First-principles data

formula  case  method  remark  result
amorphous In-Ga-O with In:Ga = 1:5  In atom (neighbours O at 2.08, 2.11, 2.16, 2.25 and 2.26 Å; nearest metal Ga at 3.14 Å), sample 3, generated by quenching, no defect introduced  r2SCAN ΔSCF  not checked against measurements; a learned potential made the glass  In 3d BE shift vs. mean In BE of the defect-free film 0.21 eV
amorphous Ga-Zn-O with Ga:Zn = 5:1  Ga atom (bonded to 5 O at 1.88 to 2.07 Å), sample 7, generated by quenching, no defect introduced  DFT-r2SCAN  such values missed their lab check; a learned potential made the glass; the sign means little, as η is near 1  nuclear quadrupole coupling constant C_Q of ⁷¹Ga -22.4 MHz; electric field gradient asymmetry parameter 0.99